Simulation summary

GeSi3Sn2 in P3m1 by vdW-DF3-opt1 → density of states within about 0.4 eV of the Fermi level 0.186 states/eV per atom
intermetallic IrNi in I41/amd by r²SCAN → lattice constant a 3.638 Å, lattice constant c 7.510 Å, density 16.77 g/cm³, mean distance to the nearest neighbour 2.573 Å, shortest distance between two atoms 2.573 Å
BaLaAl2Ge2 (barium lanthanum aluminum germanide) in P-3m1 by LDA → density of states within about 0.4 eV of the Fermi level 0.473 states/eV per atom
Sr2Cu4InGe3 in P-4m2, neutral Cu vacancy (site 1 of 3), 30-atom cell by OFR2 → density of states within about 0.4 eV of the Fermi level 0.458 states/eV per atom